First-principles data

Q: What does r2SCAN+rVV10 give for the 121Sb Mössbauer spectrum of La3FeSb (Pm-3m)?
A: The Sb isomer shift δ (vs. InSb) is 1.44 mm/s and the quadrupolar coupling constant at the Sb nucleus is 0.00 mm/s.

Task: estimate the r2SCAN+rVV10 result for the 121Sb nuclear gamma resonance (NGR) spectrum of Bi2La4SbP (P2/m).
Answer: Sb isomer shift δ (vs. InSb) 1.04 mm/s, quadrupolar coupling constant at the Sb nucleus 0.44 mm/s, Vzz(Sb) -0.99 ×10²¹ V/m² and asymmetry parameter of the electric field gradient at Sb 0.67

Task: estimate the r2SCAN result for the 121Sb nuclear gamma resonance (NGR) spectrum of MnPb5Sb2O11 (Cmcm).
Answer: Sb isomer shift δ (vs. InSb) 7.58 mm/s, quadrupolar coupling constant at the Sb nucleus 1.23 mm/s, Vzz(Sb) -2.82 ×10²¹ V/m² and asymmetry parameter of the electric field gradient at Sb 0.50

Task: estimate the r2SCAN+rVV10 result for the 121Sb Mössbauer spectrum of Tl2MnSb2Se6 (C2/m).
Answer: Sb isomer shift δ (vs. InSb) -6.06 mm/s, quadrupolar coupling constant at the Sb nucleus 0.28 mm/s, Vzz(Sb) -0.65 ×10²¹ V/m² and asymmetry parameter of the electric field gradient at Sb 0.49

Task: estimate the r2SCAN+rVV10 result for the 121Sb Mössbauer spectrum of CaIn2Sb (I-4m2).
Answer: Sb isomer shift δ (vs. InSb) -1.26 mm/s, quadrupolar coupling constant at the Sb nucleus 1.60 mm/s, Vzz(Sb) -3.66 ×10²¹ V/m² and asymmetry parameter of the electric field gradient at Sb 0.00

Task: estimate the r2SCAN result for the 121Sb nuclear gamma resonance (NGR) spectrum of Pd8Mg2Sb (C2/m).
Answer: Sb isomer shift δ (vs. InSb) 1.43 mm/s, quadrupolar coupling constant at the Sb nucleus 3.90 mm/s, Vzz(Sb) -8.90 ×10²¹ V/m² and asymmetry parameter of the electric field gradient at Sb 0.30

Task: estimate the r2SCAN result for the 121Sb nuclear gamma resonance (NGR) spectrum of Pd4SrSbP2 (P4/mmm).
Answer: Sb isomer shift δ (vs. InSb) 1.50 mm/s, quadrupolar coupling constant at the Sb nucleus -3.02 mm/s, Vzz(Sb) 6.89 ×10²¹ V/m² and asymmetry parameter of the electric field gradient at Sb 0.00

Task: estimate the r2SCAN+rVV10 result for the 121Sb nuclear gamma resonance (NGR) spectrum of MnSbO (P4/nmm).
Answer: Sb isomer shift δ (vs. InSb) -1.65 mm/s, quadrupolar coupling constant at the Sb nucleus 11.88 mm/s, Vzz(Sb) -27.1 ×10²¹ V/m² and asymmetry parameter of the electric field gradient at Sb 0.06

Q: What does r2SCAN give for the 121Sb nuclear gamma resonance (NGR) spectrum of Cu4SrSb2 (P42/mnm)?
A: The Sb isomer shift δ (vs. InSb) is 1.26 mm/s, the quadrupolar coupling constant at the Sb nucleus is 11.90 mm/s, the Vzz(Sb) is -27.1 ×10²¹ V/m² and the asymmetry parameter of the electric field gradient at Sb is 0.57.

Task: estimate the r2SCAN+rVV10 result for the 121Sb Mössbauer spectrum of SbTeCl (P63mc).
Answer: Sb isomer shift δ (vs. InSb) -7.63 mm/s, quadrupolar coupling constant at the Sb nucleus 0.94 mm/s, Vzz(Sb) -2.13 ×10²¹ V/m² and asymmetry parameter of the electric field gradient at Sb 0.00

Task: estimate the r2SCAN result for the 121Sb nuclear gamma resonance (NGR) spectrum of CuAc2SbS5 (Cmc21).
Answer: Sb isomer shift δ (vs. InSb) -8.17 mm/s, quadrupolar coupling constant at the Sb nucleus 5.58 mm/s, Vzz(Sb) -12.7 ×10²¹ V/m² and asymmetry parameter of the electric field gradient at Sb 0.28

Task: estimate the r2SCAN+rVV10 result for the 121Sb nuclear gamma resonance (NGR) spectrum of Y6SbP2Te3 (C2/m).
Answer: Sb isomer shift δ (vs. InSb) 1.64 mm/s, quadrupolar coupling constant at the Sb nucleus -1.17 mm/s, Vzz(Sb) 2.67 ×10²¹ V/m² and asymmetry parameter of the electric field gradient at Sb 0.80

Task: estimate the r2SCAN result for the 121Sb nuclear gamma resonance (NGR) spectrum of RhSbF6 (Fm-3m).
Answer: Sb isomer shift δ (vs. InSb) -11.22 mm/s and quadrupolar coupling constant at the Sb nucleus 0.00 mm/s

Q: What does r2SCAN+rVV10 give for the 121Sb nuclear gamma resonance (NGR) spectrum of Sn2Au3Sb2 (C2/m)?
A: The Sb isomer shift δ (vs. InSb) is -1.64 mm/s, the quadrupolar coupling constant at the Sb nucleus is 5.60 mm/s, the Vzz(Sb) is -12.8 ×10²¹ V/m² and the asymmetry parameter of the electric field gradient at Sb is 0.83.

Q: What does r2SCAN give for the 121Sb nuclear gamma resonance (NGR) spectrum of Ru2GeSb (Pmc21)?
A: The Sb isomer shift δ (vs. InSb) is 2.00 mm/s, the quadrupolar coupling constant at the Sb nucleus is 7.34 mm/s, the Vzz(Sb) is -16.8 ×10²¹ V/m² and the asymmetry parameter of the electric field gradient at Sb is 0.84.

Q: What does r2SCAN+rVV10 give for the 121Sb nuclear gamma resonance (NGR) spectrum of ScNaCs2Sb2 (Ibam)?
A: The Sb isomer shift δ (vs. InSb) is 1.20 mm/s, the quadrupolar coupling constant at the Sb nucleus is -3.77 mm/s, the Vzz(Sb) is 8.60 ×10²¹ V/m² and the asymmetry parameter of the electric field gradient at Sb is 0.15.

Task: estimate the r2SCAN+rVV10 result for the 121Sb nuclear gamma resonance (NGR) spectrum of Cu2LaSb2O4Te2 (I4/mmm).
Answer: Sb isomer shift δ (vs. InSb) -6.06 mm/s, quadrupolar coupling constant at the Sb nucleus 8.28 mm/s, Vzz(Sb) -18.9 ×10²¹ V/m² and asymmetry parameter of the electric field gradient at Sb 0.00

Task: estimate the r2SCAN result for the 121Sb nuclear gamma resonance (NGR) spectrum of CuVSb (I4/mmm).
Answer: Sb isomer shift δ (vs. InSb) 0.53 mm/s, quadrupolar coupling constant at the Sb nucleus 5.15 mm/s, Vzz(Sb) -11.7 ×10²¹ V/m² and asymmetry parameter of the electric field gradient at Sb 0.00

Q: What does r2SCAN give for the 121Sb nuclear gamma resonance (NGR) spectrum of Sc4Sb2N (I4/mmm)?
A: The Sb isomer shift δ (vs. InSb) is 1.93 mm/s, the quadrupolar coupling constant at the Sb nucleus is 1.32 mm/s, the Vzz(Sb) is -3.02 ×10²¹ V/m² and the asymmetry parameter of the electric field gradient at Sb is 0.00.

Q: What does r2SCAN give for the 121Sb nuclear gamma resonance (NGR) spectrum of Rh2Ca2Sb (C2/c)?
A: The Sb isomer shift δ (vs. InSb) is 1.72 mm/s, the quadrupolar coupling constant at the Sb nucleus is 2.95 mm/s, the Vzz(Sb) is -6.72 ×10²¹ V/m² and the asymmetry parameter of the electric field gradient at Sb is 0.55.

Task: estimate the r2SCAN+rVV10 result for the 121Sb Mössbauer spectrum of SbTe3 (C2/m).
Answer: Sb isomer shift δ (vs. InSb) -4.01 mm/s, quadrupolar coupling constant at the Sb nucleus 0.24 mm/s, Vzz(Sb) 0.54 ×10²¹ V/m² and asymmetry parameter of the electric field gradient at Sb 0.98

Q: What does r2SCAN give for the 121Sb Mössbauer spectrum of Ca2BiSbO6 (R3)?
A: The Sb isomer shift δ (vs. InSb) is 7.59 mm/s, the quadrupolar coupling constant at the Sb nucleus is -1.03 mm/s, the Vzz(Sb) is 2.36 ×10²¹ V/m² and the asymmetry parameter of the electric field gradient at Sb is 0.00.

Task: estimate the r2SCAN+rVV10 result for the 121Sb nuclear gamma resonance (NGR) spectrum of Rb3SbO3Se (R3c).
Answer: Sb isomer shift δ (vs. InSb) 4.92 mm/s, quadrupolar coupling constant at the Sb nucleus -3.02 mm/s, Vzz(Sb) 6.89 ×10²¹ V/m² and asymmetry parameter of the electric field gradient at Sb 0.00

Q: What does r2SCAN+rVV10 give for the 121Sb Mössbauer spectrum of AgSbSe2 (C2/c)?
A: The Sb isomer shift δ (vs. InSb) is -5.59 mm/s, the quadrupolar coupling constant at the Sb nucleus is 6.50 mm/s, the Vzz(Sb) is -14.8 ×10²¹ V/m² and the asymmetry parameter of the electric field gradient at Sb is 0.29.